- Li2In2GeS6 (space group Cc): r²SCAN E_coh 3.60 eV per atom
- defect chalcopyrite ZnGa2S4 (space group I-4): r2SCAN+rVV10 E_coh 3.76 eV per atom
- intermetallic CoGa3 (space group P42/mnm): r2SCAN+rVV10 E_coh 3.72 eV per atom
- manganomanganic oxide (Mn3O4) (space group I41/amd): r²SCAN E_coh 5.09 eV per atom [expt.: cohesive energy = 3226.6 kJ/mol (enthalpy of atomisation at 298 K)]
- half-Heusler LuPtBi: r2SCAN+rVV10 E_coh 5.51 eV per atom
- low-temperature germanium disulphide (space group Fdd2): r²SCAN E_coh 3.64 eV per atom [expt.: GeS2 (phase not stated): cohesive energy = 3.63 eV per atom (heats of formation)]
- γ-copper monobromide (space group F-43m): r2SCAN+rVV10 E_coh 3.11 eV per atom [expt.: cohesive energy = 134.8 kcal/mol (298 K)]
- rock-salt ytterbium(III) phosphide: r²SCAN E_coh 4.15 eV per atom